crystal  space group  system  functional  component of the lattice thermal conductivity tensor along c at room temperature (DFT-HSE06, BTE) [W/(m·K)]
Ruddlesden–Popper Sr4Ti3O10  -  temperature: 300  HSE06 hybrid DFT  2.00
α-ZnP2O6  C2/c  temperature: 300  HSE06 hybrid DFT  6.57
In3GaP4  I-42m, #121  temperature: 300  HSE06 hybrid DFT  45.39
SiSeS  P2_1/c, #14  temperature: 300  HSE06+D3  7.44